Computed values

r2SCAN meta-GGA predicts that a neutral vacant Ge site (Va_Ge) in Ca1 Ge1 Sr1 (No. 62) (Ge-rich) has a ΔE_f of 3.35 eV. r2SCAN meta-GGA gives a neutral Sn vacancy in Ag2MgSnS4 (I-4) (Sn-rich) a ΔE_f of 4.46 eV.